compound; symmetry; system; theory; remark; result
ordered In1.5Al0.5O3; R3, rhombohedral; sheared by +4.5% between the [11-20] and [0001] axes; SevenNet-0 (machine-learned potential); -; "elastic strain energy 4.548 meV atom⁻¹; shear component of the stress tensor 2.681 GPa"
ordered In0.6Ga0.2Al0.2P; Imm2, orthorhombic; sheared by +5.4% between the [100] and [010] axes; SevenNet-0 (machine-learned potential); -; "elastic strain energy 5.350 meV atom⁻¹; shear component of the stress tensor 1.324 GPa"
Ta2O5; Pmm2, orthorhombic; +2% biaxial strain in (001), no Poisson relaxation; PBE; -; "elastic strain energy 13.03 meV atom⁻¹; average of the two in-plane principal stresses (tension taken as positive) 8.608 GPa"
Cu4InAu3Sn4; P4mm, tetragonal; biaxially strained by +1.6% in the (001) plane; PBE; doubtful; elastic strain energy 3.221 meV atom⁻¹
Hf3ZrTi2N6; Pm; -1.5% biaxial strain in the (001) plane; PET-OMAD-S (machine-learned potential); -; "elastic strain energy 6.236 meV atom⁻¹; average of the two in-plane principal stresses (tension taken as positive) -6.206 GPa"
Sc2Te3; -; 2D sheet, uniaxial Δa/a_0 = +2% at fixed transverse dimensions, with a the shortest lattice vector; PET-MAD-S 1.6 (machine-learned potential); -; "elastic strain energy 2.622 meV atom⁻¹; σ_2D (uniaxial, tensile positive) 1.376 N/m"
RbCdGeAs2; P-1, triclinic; -1.2% uniaxial strain parallel to [100]; PBE; -; "elastic strain energy 0.323 meV atom⁻¹; σ_uniaxial (tensile > 0) -0.268 GPa"
CoNiSi4; R-3m, rhombohedral; biaxially strained by +2% in the (0001) plane; CHGNet 0.3.0 (machine-learned potential); -; "elastic strain energy 5.823 meV atom⁻¹; average of the two in-plane principal stresses (tension taken as positive) 2.970 GPa"
Pb4SnSe5; I4/mmm; +2% biaxial strain in the (001) plane; GFN1-xTB (tight binding); -; "elastic strain energy 17.03 meV atom⁻¹; average of the two in-plane principal stresses (tension taken as positive) 5.234 GPa"
Sr2RuO2S2; Imm2; +1% biaxial strain in the (001) plane; SevenNet-l3i5 (machine-learned potential); -; "elastic strain energy 1.833 meV atom⁻¹; average of the two in-plane principal stresses (tension taken as positive) 1.481 GPa"
PbSi2C3; P63mc, hexagonal; biaxially strained by -3% in the (11-20) plane; PET-OMat-S (machine-learned potential); -; "elastic strain energy 27.76 meV atom⁻¹; average of the two in-plane principal stresses (tension taken as positive) -11.39 GPa"
trigonal GeSb4Te7; -; biaxially strained by -1.2% in the (0001) plane; rVV10; -; "elastic strain energy 2.040 meV atom⁻¹; average of the two in-plane principal stresses (tension taken as positive) -0.834 GPa"